Calculated properties

TcZn15Sn16Sb16P16 (space group P1) by r2SCAN+rVV10 => largest atomic moment 0.33 μB, magnetisation 0.00 T, lead of parallel spins over the best other order -3 meV per magnetic atom